DFT results

At the r2SCAN level, HfMnGa2 [P4/mmm, #123] shows a Hf-site Vzz of 7.55 ×10²¹ V/m², a Hf-site field-gradient asymmetry parameter of 0.31, a magnitude of CQ(Hf) of 615 MHz, a highest nuclear quadrupole resonance frequency of hafnium of 131 MHz, a Mn-site Vzz of 6.84 ×10²¹ V/m² and a Mn-site field-gradient asymmetry parameter of 0.08.